SnSr₃Ge₃ (Cmcm)
functional: r2SCAN
Fermi-level DOS projected onto Sr 4d orbitals (per eV per Sr atom): 0.29
Fermi-level DOS projected onto Sn 5s orbitals (per eV per Sn atom): 0.14
Fermi-level DOS projected onto Sn 5p orbitals (per eV per Sn atom): 0.24
Fermi-level DOS projected onto Ge 4s orbitals (per eV per Ge atom): 0.027
Fermi-level DOS projected onto Ge 4p orbitals (per eV per Ge atom): 0.37